Si(100)-(2×1), with one OH and one H on each dimer, and every OH on the same side of the row, reaction Si-H* + MoCl5 → Si-Cl* + MoHCl4 at a full inhibitor layer of (dimethylamino)trimethylsilane (bound by SiMe3(NMe2) + H* → SiC3H9* + C2H7N; 3.4 per nm²), less one molecule per cell,, 1.18 nm² cell | HSE06-D3(BJ)//r2SCAN+rVV10 (remark: not checked against measurements; an electron may have moved between the precursor and the surface; an unconfirmed saddle; its electronic state is in doubt) | activation barrier (from the adsorbed state) 1.49 eV
amorphous HfO2 with 6.7 OH/nm², tetraisopropoxohafnium adsorbed, 2.39 nm² supercell | rev-vdW-DF2//r2SCAN+rVV10 (remark: not checked against measurements; one patch of a glass that a learned potential made) | molecular adsorption energy (negative if bound) -2.86 eV
OH-terminated wurtzite ZnO(0001) with a bridging hydroxyl density of 5.6 nm⁻², reaction [C6H5N]H* + Ru(EtCp)2 → [C6H5N]Ru(EtCp)* + EtCpH (Ru(EtCp)2 = bis(ethylcyclopentadienyl)ruthenium) at a full inhibitor layer of aniline (bound by aniline + OH* → C6H6N* + H2O; 4.9 per nm²), less one molecule per cell,, 1.44 nm² supercell | rev-vdW-DF2//r2SCAN+rVV10 (remark: not checked against measurements; from a constrained structure, not a true saddle; the polar slab has an unscreened field) | transition-state energy (relative to the separated reactants) 5.79 eV | activation barrier (from the adsorbed state) 6.38 eV
bare Ru(10-10) slab, reaction C5H14NSi* → CH2* + C4H12NSi* at a full inhibitor layer of (dimethylamino)trimethylsilane (bound by SiMe3(NMe2) → SiC5H14N* + ½ H2; 2.2 per nm²), 0.92 nm² supercell | rev-vdW-DF2//r2SCAN+rVV10 (remark: r2SCAN+rVV10 missed its lab check on layers' densities and losses; its electronic state is in doubt; r2SCAN+rVV10's magnetism here may be an artefact) | activation barrier 0.23 eV